We ran G0W0 from r2SCAN (with r2SCAN's spin-orbit coupling added) on K2Cd3Te4 (space group C2/c) and found that its calculated least direct gap by G0W0 with spin-orbit coupling is 2.56 eV and its calculated excess of the least direct gap over the band gap by G0W0 with spin-orbit coupling is 0.00 eV.
When Ba2Hf2Si3O12 (space group P213) is calculated with HSE, the calculated least direct gap is 6.24 eV and the calculated band gap with spin-orbit coupling is 6.23 eV.
We ran r²SCAN on TiNb2Co2NiSi3 (space group P21/c) and found that its density is 6.96 g/cm³, its energy above competing phases is 2 meV/atom, its cohesive energy is 5.82 eV/atom and its states at Fermi level is 0.24 per eV per atom.
When LaInSbN (space group R3m) is calculated with r²SCAN, the volume is 25 Å³ per atom.